DFT results

According to r2SCAN, an O atom (bonded to 4 In; 3.98 Å from the defect) at an O vacancy holding one H (charge +1; as H on metal; the missing O was bonded to 4 In; nearest metals In at 2.1 Å, In at 2.1 Å, In at 2.4 Å, In at 2.5 Å and In at 3.5 Å) in In2O3 (amorphous) (remark: not checked against measurements; a learned potential made the glass; without the cell's charged background, about 0.2 eV higher per unit of positive charge; with the core hole its sign may differ) has an initial-state contribution to the O 1s binding energy shift from the average over O atoms in the defect-free film of 0.07 eV and an initial-state O 1s core-level shift (CLS) from the same atom's binding energy in the pristine structure of 0.02 eV.
At the r2SCAN level, an O atom (bonded to 3 In and 1 Zn; to 3 In without the defect; 3.00 Å from the defect) at an O vacancy (charge +2; the missing O was bonded to 3 In and 1 Zn; nearest metals In at 2.5 Å, In at 2.6 Å, Zn at 2.7 Å, In at 2.9 Å and In at 3.4 Å) in In-Ga-Zn oxide (amorphous, 3:1:1 metal atomic ratio) (remark: not checked against measurements; a learned potential made the glass; without the cell's charged background, about 0.2 eV higher per unit of positive charge; with the core hole its sign may differ) shows an initial-state contribution to the O 1s binding energy shift from the average over O atoms in the defect-free film of 0.27 eV and an initial-state O 1s core-level shift (CLS) from the same atom's binding energy in the pristine structure of 0.67 eV.
At the r2SCAN level, an O atom (bonded to 4 In; to 3 In and 1 Zn without the defect; 2.28 Å from the defect) at an O vacancy with one H 3.4 Å away (charge -1; as H on metal; the missing O was bonded to 3 In and 1 Zn; the metals nearest to the vacant site are In at 1.7 Å, In at 2.0 Å, In at 2.4 Å, In at 2.5 Å and Zn at 3.7 Å) in indium zinc oxide (amorphous, 5 In per 1 Zn) (remark: not checked against measurements; a learned potential made the glass; the structure isn't a minimum in HSE06; it may ionize in a larger cell; metals trap two of the electrons, and in HSE06 such forms are almost never as stable as charge +1; without the cell's charged background, about 0.2 eV higher per unit of positive charge; with the core hole its sign may differ) shows an initial-state contribution to the O 1s binding energy shift from the average over O atoms in the defect-free film of 0.03 eV and an initial-state O 1s core-level shift (CLS) from the same atom's binding energy in the pristine structure of -0.06 eV.
At the r2SCAN level, an O atom (bonded to 3 Ga; 2.81 Å from the defect) at an O vacancy (charge +2; the missing O was bonded to 2 Ga and 1 Zn; nearest metals Ga at 1.9 Å, Zn at 2.1 Å, Ga at 2.6 Å, Ga at 3.4 Å and Ga at 3.4 Å) in In-Ga-Zn oxide (amorphous, 1:4:1 metal atomic ratio) (remark: not checked against measurements; a learned potential made the glass; includes a lasting rearrangement of the glass; without the cell's charged background, about 0.2 eV higher per unit of positive charge; with the core hole its sign may differ) shows an initial-state contribution to the O 1s binding energy shift from the average over O atoms in the defect-free film of 0.46 eV and an initial-state O 1s core-level shift (CLS) from the same atom's binding energy in the pristine structure of 0.26 eV.
At the r2SCAN level, an O atom (bonded to 2 In and 1 Ga; 3.07 Å from the defect) at interstitial H (charge -1; as a hydroxyl; nearest metals Ga at 2.6 Å, Ga at 2.7 Å, In at 2.9 Å, Ga at 3.0 Å and Ga at 3.4 Å) in InGaZnO4 (amorphous) (remark: not checked against measurements; a learned potential made the glass; metals trap two of the electrons, and in HSE06 such forms are almost never as stable as charge +1; includes a lasting rearrangement of the glass; without the cell's charged background, about 0.2 eV higher per unit of positive charge; with the core hole its sign may differ) shows an initial-state contribution to the O 1s binding energy shift from the average over O atoms in the defect-free film of -0.26 eV and an initial-state O 1s core-level shift (CLS) from the same atom's binding energy in the pristine structure of 0.11 eV.
At the r2SCAN level, an O atom (bonded to 3 Ga; 3.03 Å from the defect) at an O vacancy with one H 2.5 Å away (charge -1; as H on metal; the missing O was bonded to 2 Ga and 1 Zn; the metals nearest to the vacant site are Ga at 1.4 Å, Zn at 1.6 Å, Ga at 2.9 Å, Ga at 3.4 Å and Zn at 3.4 Å) in amorphous In-Ga-Zn oxide (In:Ga:Zn = 2:3:1) (remark: not checked against measurements; a learned potential made the glass; metals trap two of the electrons, and in HSE06 such forms are almost never as stable as charge +1; without the cell's charged background, about 0.2 eV higher per unit of positive charge; with the core hole its sign may differ) shows an initial-state contribution to the O 1s binding energy shift from the average over O atoms in the defect-free film of -0.21 eV and an initial-state O 1s core-level shift (CLS) from the same atom's binding energy in the pristine structure of -0.50 eV.
According to r2SCAN, an O atom (bonded to 4 Zn; 3.13 Å from the defect) at an O vacancy with one H 2.3 Å away (charge -1; as H on metal; the missing O was bonded to 1 In and 4 Zn; the metals nearest to the vacant site are Zn at 1.5 Å, Zn at 1.7 Å, Zn at 2.0 Å, Zn at 2.4 Å and In at 2.4 Å) in indium zinc oxide (amorphous, 1 In per 5 Zn) (remark: not checked against measurements; a learned potential made the glass; it may ionize in a larger cell; metals trap two of the electrons, and in HSE06 such forms are almost never as stable as charge +1; without the cell's charged background, about 0.2 eV higher per unit of positive charge; with the core hole its sign may differ) has an initial-state contribution to the O 1s binding energy shift from the average over O atoms in the defect-free film of 0.16 eV and an initial-state O 1s core-level shift (CLS) from the same atom's binding energy in the pristine structure of 0.06 eV.
At the r2SCAN level, an O atom (bonded to 1 In and 2 Zn; 2.02 Å from the defect) at interstitial H (charge -1; as a hydroxyl; nearest metals Zn at 2.4 Å, Zn at 2.5 Å, Zn at 2.6 Å, Zn at 2.8 Å and In at 3.3 Å) in amorphous In-Zn oxide (In:Zn = 1:1) (remark: not checked against measurements; a learned potential made the glass; it may ionize in a larger cell; metals trap two of the electrons, and in HSE06 such forms are almost never as stable as charge +1; without the cell's charged background, about 0.2 eV higher per unit of positive charge; with the core hole its sign may differ) shows an initial-state contribution to the O 1s binding energy shift from the average over O atoms in the defect-free film of 0.21 eV and an initial-state O 1s core-level shift (CLS) from the same atom's binding energy in the pristine structure of 0.25 eV.